{"compound": "Si-Si scission by H2O(l) (Si model cluster: Si(SiH3)(OH)F-SiH3)", "system": "3 further explicit waters, in pure water, associative path", "method": "ωB97M-V/SMD//B3LYP-D4", "remark": "this method missed its lab check; the change with temperature is unreliable", "Δ‡G at 80 °C (greatest increase from the reactants or any preceding local minimum) [kJ mol⁻¹]": 89.7, "log10 k (Eyring, per bond, k in s⁻¹, 80 °C, pure water)": -0.4, "Δ‡G at 160 °C (greatest increase from the reactants or any preceding local minimum) [kJ mol⁻¹]": 103.4, "log10 k (Eyring, per bond, k in s⁻¹, 160 °C, pure water)": 0.5}
{"compound": "aqueous cleavage of the Si-O bond of SiH-O at a corner of the cage Si4O6, whose other corners bear H (a cluster model of hydrogen silsesquioxane) by OH⁻", "system": "3 further explicit waters, etchant at 1 mol/L, associative path", "method": "ωB97M-V/SMD//B3LYP-D4", "remark": "this method missed its lab check; the change with temperature is unreliable; rough, as its top isn't a saddle", "Δ‡G at 80 °C (greatest increase from the reactants or any preceding local minimum) [kJ mol⁻¹]": 54.3, "log10 of the per-bond transition state theory rate in s⁻¹ at 80 °C in 1 M etchant": 4.8}
{"compound": "the aqueous cleavage of the B-O bond of B(OH)2-OSi(OH)3 (a cluster model of borosilicate glass) by two HF", "system": "3 further explicit waters, etchant at 1 mol/L, its parts already together, associative path", "method": "ωB97M-V/SMD//B3LYP-D4", "remark": "this method missed its lab check; the change with temperature is unreliable", "Δ‡G at 80 °C (greatest increase from the reactants or any preceding local minimum) [kJ mol⁻¹]": 58.8, "log10 of the per-bond transition state theory rate in s⁻¹ at 80 °C with 1 M preformed etchant complex": 4.2}
{"compound": "aqueous cleavage of the Si-O bond of Si(OSiH3)2(SiH3)-OSiH3 (a cluster model of silicon's native oxide) by F⁻", "system": "3 further explicit waters, etchant at 1 mol/L, associative path", "method": "ωB97M-V/SMD//B3LYP-D4", "remark": "this method missed its lab check; the change with temperature is unreliable", "Δ‡G at 80 °C (greatest increase from the reactants or any preceding local minimum) [kJ mol⁻¹]": 81.3, "log10 of the per-bond transition state theory rate in s⁻¹ at 80 °C in 1 M etchant": 0.8}
{"compound": "aqueous cleavage of the Si-H bond of SiH(SiH3)2-H (a cluster model of silicon) by HF2⁻ with NH4⁺", "system": "3 further explicit waters, etchant at 1 mol/L, its parts already together, associative path", "method": "ωB97M-V/SMD//B3LYP-D4", "remark": "this method missed its lab check; the change with temperature is unreliable", "Δ‡G at 80 °C (greatest increase from the reactants or any preceding local minimum) [kJ mol⁻¹]": 92.7, "log10 of the per-bond transition state theory rate in s⁻¹ at 80 °C with 1 M preformed etchant complex": -0.8}
{"compound": "the aqueous cleavage of the Si-Cl bond of Si(SiH3)3-Cl (a cluster model of silicon after a halogen's etch) by water (helped by H3PO4)", "system": "3 further explicit waters, etchant at 1 mol/L, associative path", "method": "ωB97M-V/SMD//B3LYP-D4", "remark": "this method missed its lab check; the change with temperature is unreliable", "Δ‡G at 80 °C (greatest increase from the reactants or any preceding local minimum) [kJ mol⁻¹]": 46.8, "log10 of the per-bond transition state theory rate in s⁻¹ at 80 °C in 1 M etchant": 5.9, "Δ‡G at 160 °C (greatest increase from the reactants or any preceding local minimum) [kJ mol⁻¹]": 63.5, "log10 of the per-bond transition state theory rate in s⁻¹ at 160 °C in 1 M etchant": 5.3}
{"compound": "aqueous cleavage of the Ge-H bond of GeH(GeH3)2-H (a cluster model of germanium) by HF with acetic acid", "system": "3 further explicit waters, etchant at 1 mol/L, its parts already together, direct path with no adduct", "method": "ωB97M-V/SMD//B3LYP-D4", "remark": "this method missed its lab check; the change with temperature is unreliable; ωB97M-V's barriers for Ge and SiGe are far above those from measured etch rates", "Δ‡G at 80 °C (greatest increase from the reactants or any preceding local minimum) [kJ mol⁻¹]": 145.4, "log10 of the per-bond transition state theory rate in s⁻¹ at 80 °C with 1 M preformed etchant complex": -8.6}
{"compound": "Si–Si bond scission by aqueous HF2⁻ in Si(SiH3)(SnH3)(OH)-SiH3 (SiGeSn cluster model)", "system": "3 further explicit waters, etchant at 1 mol/L, associative path", "method": "ωB97M-V/SMD//B3LYP-D4", "remark": "this method missed its lab check; the change with temperature is unreliable; B3LYP-D4 and ωB97M-V disagree, so the saddle may be misplaced", "Δ‡G at 80 °C (greatest increase from the reactants or any preceding local minimum) [kJ mol⁻¹]": 93.8, "log10 of the per-bond transition state theory rate in s⁻¹ at 80 °C in 1 M etchant": -1.0}
{"compound": "aqueous cleavage of the Si-O bond of Si(CH2NH2)(OH)2-OSiH3 (a cluster model of a low-k film or a silane's monolayer) by HF2⁻", "system": "3 further explicit waters, etchant at 1 mol/L, associative path", "method": "ωB97M-V/SMD//B3LYP-D4", "remark": "this method missed its lab check; the change with temperature is unreliable", "Δ‡G at 80 °C (greatest increase from the reactants or any preceding local minimum) [kJ mol⁻¹]": 50.7, "log10 of the per-bond transition state theory rate in s⁻¹ at 80 °C in 1 M etchant": 5.4}
{"compound": "Ge(GeH3)2(SiH3)-H + HF2⁻ (aqueous Ge-H cleavage, SiGe cluster model)", "system": "3 further explicit waters, etchant at 1 mol/L, direct path with no adduct", "method": "ωB97M-V/SMD//B3LYP-D4", "remark": "this method missed its lab check; the change with temperature is unreliable; ωB97M-V's barriers for Ge and SiGe are far above those from measured etch rates", "Δ‡G at 80 °C (greatest increase from the reactants or any preceding local minimum) [kJ mol⁻¹]": 144.1, "log10 of the per-bond transition state theory rate in s⁻¹ at 80 °C in 1 M etchant": -8.4}
{"compound": "aqueous Si-H bond oxidation with AcOOH as the oxidant in the Si(GeH3)3-H cluster used to model SiGe", "system": "3 further explicit waters, etchant at 1 mol/L, one-step oxidation", "method": "ωB97M-V/SMD//B3LYP-D4", "remark": "this method missed its lab check; the change with temperature is unreliable; B3LYP-D4 and ωB97M-V disagree, so the saddle may be misplaced; probably too high, as this functional overestimates saddles with a long O-O bond", "Δ‡G at 80 °C (greatest increase from the reactants or any preceding local minimum) [kJ mol⁻¹]": 151.0, "log10 of the per-bond transition state theory rate in s⁻¹ at 80 °C in 1 M etchant": -9.5}
{"compound": "solution-phase oxidation by HO2⁻ of the Si–Si linkage in SiH2(OH)–SiH2OH (a cluster mimicking silicon, with water as solvent)", "system": "3 further explicit waters, etchant at 1 mol/L, multistep oxidation", "method": "ωB97M-V/SMD//B3LYP-D4", "remark": "this method missed its lab check; the change with temperature is unreliable", "Δ‡G at 80 °C (greatest increase from the reactants or any preceding local minimum) [kJ mol⁻¹]": 33.0, "log10 of the per-bond transition state theory rate in s⁻¹ at 80 °C in 1 M etchant": 8.0}
{"compound": "Hf–O bond cleavage by HCl in the hafnium silicate cluster model Hf(OH)3-OSi(OH)3 in aqueous solution", "system": "3 further explicit waters, etchant at 1 mol/L, its parts already together, a path on which the metal first binds the new group", "method": "ωB97M-V/SMD//B3LYP-D4", "remark": "this method missed its lab check; the change with temperature is unreliable; rough, as its top isn't a saddle; the metal has fewer neighbors than in many solids, so may react far more easily than its film; the metal may hold too few waters; ωB97M-V's barriers on metals are below measured ones; forms with a further bridge, which can be much lower, were left out", "Δ‡G at 80 °C (greatest increase from the reactants or any preceding local minimum) [kJ mol⁻¹]": 77.0, "log10 of the per-bond transition state theory rate in s⁻¹ at 80 °C with 1 M preformed etchant complex": 1.5}
{"compound": "F⁻-mediated splitting of Si(OH)2F-OSiH3 (SiO2 model cluster) at its Si–O bond under aqueous conditions", "system": "3 further explicit waters, etchant at 1 mol/L, associative path", "method": "ωB97M-V/SMD//B3LYP-D4", "remark": "this method missed its lab check; the change with temperature is unreliable", "Δ‡G at 80 °C (greatest increase from the reactants or any preceding local minimum) [kJ mol⁻¹]": 73.5, "log10 of the per-bond transition state theory rate in s⁻¹ at 80 °C in 1 M etchant": 2.0}
{"compound": "aq. H2O2 oxidation of Si(GeH3)F2-GeH3 (Si-Ge bond, SiGe cluster model)", "system": "3 further explicit waters, etchant at 1 mol/L, multistep oxidation", "method": "ωB97M-V/SMD//B3LYP-D4", "remark": "this method missed its lab check; the change with temperature is unreliable; ωB97M-V's barriers for Ge and SiGe are far above those from measured etch rates", "Δ‡G at 80 °C (greatest increase from the reactants or any preceding local minimum) [kJ mol⁻¹]": 87.9, "log10 of the per-bond transition state theory rate in s⁻¹ at 80 °C in 1 M etchant": -0.1}
{"compound": "Si-O scission by HF with HCl (aqueous, SiO2 modeled as the cluster Si(OH)2F-OSi(OH)3)", "system": "3 further explicit waters, etchant at 1 mol/L, its parts already together, associative path", "method": "ωB97M-V/SMD//B3LYP-D4", "remark": "this method missed its lab check; the change with temperature is unreliable", "Δ‡G at 80 °C (greatest increase from the reactants or any preceding local minimum) [kJ mol⁻¹]": 49.3, "log10 of the per-bond transition state theory rate in s⁻¹ at 80 °C with 1 M preformed etchant complex": 5.6}
{"compound": "the aqueous cleavage of the Si-H bond of SiH(SiH3)2-H (a cluster model of silicon) by HF2⁻", "system": "1 further explicit water, etchant at 1 mol/L, associative path", "method": "ωB97M-V/SMD//B3LYP-D4", "remark": "this method missed its lab check; the change with temperature is unreliable; B3LYP-D4 and ωB97M-V disagree, so the saddle may be misplaced; with so few waters the separated reactants lie too high, so the etchant seems too reactive", "Δ‡G at 80 °C (greatest increase from the reactants or any preceding local minimum) [kJ mol⁻¹]": 90.9, "log10 of the per-bond transition state theory rate in s⁻¹ at 80 °C in 1 M etchant": -0.6}
{"compound": "reaction in which H2SO5 oxidizes the Si-Si bond of the silicon model cluster Si(SiH3)2(OH)-SiH3 in water", "system": "3 further explicit waters, etchant at 1 mol/L, its parts already together, multistep oxidation", "method": "ωB97M-V/SMD//B3LYP-D4", "remark": "this method missed its lab check; the change with temperature is unreliable", "Δ‡G at 80 °C (greatest increase from the reactants or any preceding local minimum) [kJ mol⁻¹]": 102.8, "log10 of the per-bond transition state theory rate in s⁻¹ at 80 °C with 1 M preformed etchant complex": -2.3, "Δ‡G at 130 °C (greatest increase from the reactants or any preceding local minimum) [kJ mol⁻¹]": 112.3, "log10 of the per-bond transition state theory rate in s⁻¹ at 130 °C with 1 M preformed etchant complex": -1.6}
{"compound": "aqueous cleavage of the Ge-O bond of Ge(OH)3-OSiH3 (a cluster model of SiGe's oxide) by NH2OH (by its O)", "system": "3 further explicit waters, etchant at 1 mol/L, associative path", "method": "ωB97M-V/SMD//B3LYP-D4", "remark": "this method missed its lab check; the change with temperature is unreliable", "Δ‡G at 80 °C (greatest increase from the reactants or any preceding local minimum) [kJ mol⁻¹]": 71.3, "log10 of the per-bond transition state theory rate in s⁻¹ at 80 °C in 1 M etchant": 2.3}
{"compound": "the aqueous oxidation of the Si-Si bond of Si(SiH3)2(OH)-SiH3 (a cluster model of silicon) by H2O2", "system": "2 further explicit waters, etchant at 1 mol/L, multistep oxidation", "method": "ωB97M-V/SMD//B3LYP-D4", "remark": "this method missed its lab check; the change with temperature is unreliable", "Δ‡G at 80 °C (greatest increase from the reactants or any preceding local minimum) [kJ mol⁻¹]": 119.2, "log10 of the per-bond transition state theory rate in s⁻¹ at 80 °C in 1 M etchant": -4.8}
{"compound": "aqueous cleavage of the Si-Si bond of SiH2(OH)-SiH2PH2 (a cluster model of phosphorus-doped silicon) by HF", "system": "3 further explicit waters, etchant at 1 mol/L, associative path", "method": "ωB97M-V/SMD//B3LYP-D4", "remark": "this method missed its lab check; the change with temperature is unreliable", "Δ‡G at 80 °C (greatest increase from the reactants or any preceding local minimum) [kJ mol⁻¹]": 92.7, "log10 of the per-bond transition state theory rate in s⁻¹ at 80 °C in 1 M etchant": -0.8}
{"compound": "the aqueous cleavage of the Al-N bond of Al(OH)2(H2O)-NHAl(OH)2(H2O) (a cluster model of AlN) by H2PO4⁻", "system": "3 further explicit waters, etchant at 1 mol/L, a path on which the metal first binds the new group", "method": "ωB97M-V/SMD//B3LYP-D4", "remark": "this method missed its lab check; the change with temperature is unreliable; the metal has fewer neighbors than in many solids, so may react far more easily than its film; the metal may hold too few waters; ωB97M-V's barriers on metals are below measured ones; forms with a further bridge, which can be much lower, were left out", "Δ‡G at 80 °C (greatest increase from the reactants or any preceding local minimum) [kJ mol⁻¹]": 44.3, "log10 of the per-bond transition state theory rate in s⁻¹ at 80 °C in 1 M etchant": 6.3, "Δ‡G at 160 °C (greatest increase from the reactants or any preceding local minimum) [kJ mol⁻¹]": 44.7, "log10 of the per-bond transition state theory rate in s⁻¹ at 160 °C in 1 M etchant": 7.6}
{"compound": "Si-N bond-breaking reaction between the SiON model cluster Si(OSiH3)2(NH2)-NHSiH3 and water in aqueous solution", "system": "3 further explicit waters, in pure water, associative path", "method": "ωB97M-V/SMD//B3LYP-D4", "remark": "this method missed its lab check; the change with temperature is unreliable; ωB97M-V's Si-N barriers are far below those from measured etch rates", "Δ‡G at 80 °C (greatest increase from the reactants or any preceding local minimum) [kJ mol⁻¹]": 99.0, "log10 k (Eyring, per bond, k in s⁻¹, 80 °C, pure water)": -1.8, "Δ‡G at 160 °C (greatest increase from the reactants or any preceding local minimum) [kJ mol⁻¹]": 116.8, "log10 k (Eyring, per bond, k in s⁻¹, 160 °C, pure water)": -1.1}
{"compound": "Y-O bond breaking by HF2⁻(aq) in Y2O3 modeled as an Y(OH)2(H2O)-OY(OH)2(H2O) cluster", "system": "3 further explicit waters, etchant at 1 mol/L, a path on which the metal first binds the new group", "method": "ωB97M-V/SMD//B3LYP-D4", "remark": "this method missed its lab check; the change with temperature is unreliable; the metal has fewer neighbors than in many solids, so may react far more easily than its film; the metal may hold too few waters; ωB97M-V's barriers on metals are below measured ones; forms with a further bridge, which can be much lower, were left out", "Δ‡G at 80 °C (greatest increase from the reactants or any preceding local minimum) [kJ mol⁻¹]": 45.3, "log10 of the per-bond transition state theory rate in s⁻¹ at 80 °C in 1 M etchant": 6.2}
{"compound": "acid hydrolysis of the Si–O bond in the SiO2 cluster model SiF3-OSi(OSiH3)3 by aqueous H3O⁺", "system": "3 further explicit waters, etchant at 1 mol/L, associative path", "method": "ωB97M-V/SMD//B3LYP-D4", "remark": "this method missed its lab check; the change with temperature is unreliable; probably too high, as the hydronium must stay beside the bond", "Δ‡G at 80 °C (greatest increase from the reactants or any preceding local minimum) [kJ mol⁻¹]": 77.1, "log10 of the per-bond transition state theory rate in s⁻¹ at 80 °C in 1 M etchant": 1.5, "Δ‡G at 160 °C (greatest increase from the reactants or any preceding local minimum) [kJ mol⁻¹]": 95.8, "log10 of the per-bond transition state theory rate in s⁻¹ at 160 °C in 1 M etchant": 1.4}
{"compound": "Ge-Ge bond cleavage by HF in the germanium cluster model GeH(GeH3)F-GeH3 in water", "system": "3 further explicit waters, etchant at 1 mol/L, associative path", "method": "ωB97M-V/SMD//B3LYP-D4", "remark": "this method missed its lab check; the change with temperature is unreliable; ωB97M-V's barriers for Ge and SiGe are far above those from measured etch rates", "Δ‡G at 80 °C (greatest increase from the reactants or any preceding local minimum) [kJ mol⁻¹]": 153.7, "log10 of the per-bond transition state theory rate in s⁻¹ at 80 °C in 1 M etchant": -9.9}
{"compound": "rupture of the silicon-silicon dimer bond of SiH-Si by the aqueous HF2⁻ anion in a model silicon cluster (a nine-atom cage taken from Si(100) and passivated with hydrogen)", "system": "3 further explicit waters, etchant at 1 mol/L, associative path", "method": "ωB97M-V/SMD//B3LYP-D4", "remark": "this method missed its lab check; the change with temperature is unreliable", "Δ‡G at 80 °C (greatest increase from the reactants or any preceding local minimum) [kJ mol⁻¹]": 82.4, "log10 of the per-bond transition state theory rate in s⁻¹ at 80 °C in 1 M etchant": 0.7}
{"compound": "the aqueous cleavage of the Si-C bond of Si(OH)3-CH2Cl (a cluster model of a low-k film, as made or after a plasma) by acid hydrolysis with H3O⁺", "system": "3 further explicit waters, etchant at 1 mol/L, direct path with no adduct", "method": "ωB97M-V/SMD//B3LYP-D4", "remark": "this method missed its lab check; the change with temperature is unreliable; probably too high, as the hydronium must stay beside the bond", "Δ‡G at 80 °C (greatest increase from the reactants or any preceding local minimum) [kJ mol⁻¹]": 207.6, "log10 of the per-bond transition state theory rate in s⁻¹ at 80 °C in 1 M etchant": -17.8, "Δ‡G at 160 °C (greatest increase from the reactants or any preceding local minimum) [kJ mol⁻¹]": 224.5, "log10 of the per-bond transition state theory rate in s⁻¹ at 160 °C in 1 M etchant": -14.1}
{"compound": "hydrolysis of the Si–N bond in the silicon nitride cluster model Si(NHSiH3)(NH2)2-NH2 by water in aqueous solution", "system": "3 further explicit waters, in pure water, associative path", "method": "ωB97M-V/SMD//B3LYP-D4", "remark": "this method missed its lab check; the change with temperature is unreliable; ωB97M-V's Si-N barriers are far below those from measured etch rates", "Δ‡G at 80 °C (greatest increase from the reactants or any preceding local minimum) [kJ mol⁻¹]": 87.1, "log10 k (Eyring, per bond, k in s⁻¹, 80 °C, pure water)": 0.0, "Δ‡G at 160 °C (greatest increase from the reactants or any preceding local minimum) [kJ mol⁻¹]": 100.7, "log10 k (Eyring, per bond, k in s⁻¹, 160 °C, pure water)": 0.8}
{"compound": "aqueous cleavage of the Si-O bond of SiF2-O in the ring SiF2O(SiH2O)3 (a cluster model of SiO2) by water", "system": "3 further explicit waters, in pure water, associative path", "method": "ωB97M-V/SMD//B3LYP-D4", "remark": "this method missed its lab check; the change with temperature is unreliable", "Δ‡G at 80 °C (greatest increase from the reactants or any preceding local minimum) [kJ mol⁻¹]": 55.3, "log10 k (Eyring, per bond, k in s⁻¹, 80 °C, pure water)": 4.7, "Δ‡G at 160 °C (greatest increase from the reactants or any preceding local minimum) [kJ mol⁻¹]": 69.7, "log10 k (Eyring, per bond, k in s⁻¹, 160 °C, pure water)": 4.5}
{"compound": "aqueous oxidation of the Si-H bond of Si(AsH2)(SiH3)(OH)-H (a cluster model of silicon with arsenic) by peracetic acid", "system": "3 further explicit waters, etchant at 1 mol/L, one-step oxidation", "method": "ωB97M-V/SMD//B3LYP-D4", "remark": "this method missed its lab check; the change with temperature is unreliable", "Δ‡G at 80 °C (greatest increase from the reactants or any preceding local minimum) [kJ mol⁻¹]": 126.9, "log10 of the per-bond transition state theory rate in s⁻¹ at 80 °C in 1 M etchant": -5.9}
{"compound": "the aqueous cleavage of the Si-O bond of Si(OH)F2-OSiH3 (a cluster model of SiO2) by HF with HCl", "system": "3 further explicit waters, etchant at 1 mol/L, its parts already together, associative path", "method": "ωB97M-V/SMD//B3LYP-D4", "remark": "this method missed its lab check; the change with temperature is unreliable", "Δ‡G at 80 °C (greatest increase from the reactants or any preceding local minimum) [kJ mol⁻¹]": 55.9, "log10 of the per-bond transition state theory rate in s⁻¹ at 80 °C with 1 M preformed etchant complex": 4.6}